Calculated properties

According to DFT (r2SCAN), fcc Cu (-1.5% [001] uniaxial strain) has a density of states within about 0.2 eV of the Fermi energy of 0.282 states/eV per atom, a ⟨v_F⟩ of 11.51 10⁵ m/s, a ΔE vs. the undeformed cell of 0.807 meV/atom and a uniaxial stress (tension positive) of -1.213 GPa. According to DFT (r2SCAN), PtIrGeSi (#6) ((010) plane strained biaxially by -1.5%) has an atomic volume of 15 Å^3/atom. According to r2SCANh, wurtzite-stannite Cu₂HgGeS₄ (pressurized to 12 GPa) has a computed band-gap energy of 1.5 eV. Experimentally, Cu2HgGeS4 (high-temperature orthorhombic, Pmn21) at ambient pressure has a band gap of 1.6 eV. At the DFT (PBEsol) level, BN (#160) shows an electron effective mass of 0.50 m0. According to evGW0@PBEsol, C₁₀H₆F₆N₂O₂ (#2) has a computed smallest direct gap of 5.763 eV. According to OFR2, CrSi (Pm-3m) has a formation enthalpy of 0.0 eV/atom. When CrSi (P213) is measured, the formation enthalpy is -13.1 kcal/mol (298 K). According to DFT (r2SCAN), Hf₄CuAg₃Ge₈ (#121) has a unit cell dimension a of 5.401 Å, a cell parameter along the c axis of 18.95 Å, a density ρ of 10.11 g/cm^3 and an average nearest-neighbor distance ⟨d_NN⟩ of 2.699 Å. According to DFT-LDA, BiAs2InSe2Te4 (Pm) (remark: doubtful: it includes the strain energy of another functional's geometry) has a formation enthalpy of -0.1 eV/atom. According to DFT (r2SCAN), Nb₃Ru₄Ti (#139) has an atomic volume of 15 Å^3/atom. At the r2SCAN+rVV10 level, Sb₃Ga₃N₅As (#156) shows a density of states within about 0.4 eV of the Fermi energy of 0.209 states/eV per atom. At the optB88-vdW level, ordered NiGe₀.₅Si₀.₅ (#26) (-0.8% [100] uniaxial strain) shows a computed band-gap energy of 0.0 eV. According to r2SCAN+rVV10, ScGeTe4 (Cmc21) (at 3 GPa) has an atomic volume of 27 Å^3/atom.